compound & space group & functional & mean electron mass [m_e] \\
\hline
tetragonal Se2 Te3 Zn5 & I$\bar{4}$m2, no. 119 & DFT-HSE06 & 0.12 \\